DFT results

- InGaAsSb (space group R3m): DFT-PBEsol volume 28 Å³ per atom